Formula  Case  Theory  Remark  Result
SiH3Cl adsorbed on bare Co(0001)  coverage 1.19 per nm², reacted: split into SiH2Cl (on Co) and H (on Co), 1 Si-H bond opened  vdW-DF2  -  shortest bond from adsorbate Si to surface Co 2.26 angstrom
SiHI2 adsorbed on the Si-terminated CoSi2(111) surface  -  rev-vdW-DF2  some starts fell apart, so it may be short-lived  shortest Si–Co bond length between adsorbate and surface 2.29 angstrom; shortest silicon-silicon bond from adsorbate to surface 2.82 angstrom; adsorbate I–Si bond length 2.54 angstrom; adsorbate Si–H bond length 1.50 angstrom
SiHCl3 on Co/Si-terminated CoSi(100)  -  rev-vdW-DF2  a pose with a barely broken bond is lower; some starts fell apart, so it may be short-lived  shortest Si–Co bond length between adsorbate and surface 2.28 angstrom; shortest Cl–Co bond length between adsorbate and surface 2.28 angstrom; longest intra-adsorbate Cl-Si bond length 2.41 angstrom; adsorbate Si–H bond length 1.48 angstrom
atomic Si adsorbate/CoAl(110) (mixed Al/Co termination)  -  rev-vdW-DF2  -  shortest Si–Co bond length between adsorbate and surface 2.20 angstrom; shortest Si–Al bond length between adsorbate and surface 2.67 angstrom